## monoclinic ZrO2, substitutional Nb on the Zr site (NbZr), charge -1, spin 1, about C1 symmetry, nucleus: Zr with 7 O at 2.07 to 2.26 Å, 3.43 Å from the atom with the most spin
hybrid DFT (HSE06) results
remark: hardly checked against measurements for such a metal; the isotropic part is numerically unsure by about 3 MHz; the isotropic part lacks core polarization
⁹¹Zr isotropic hyperfine coupling constant: -3.53 MHz

## HfZrO4 (space group Pc), Ga on Hf's site next to Ti on Hf's site, polar orthorhombic phase, Hf and Zr in alternate (001) planes, charge 0, spin 1/2, about C1 symmetry, nucleus: Zr with 7 O at 2.03 to 2.25 Å, 2.18 Å from the atom with the most spin
hybrid DFT (HSE06) results
remark: hardly checked against measurements for such a metal; a lower, rearranged state exists; the isotropic part is numerically unsure by about 3 MHz; the isotropic part lacks core polarization
⁹¹Zr isotropic hyperfine coupling constant: 5.61 MHz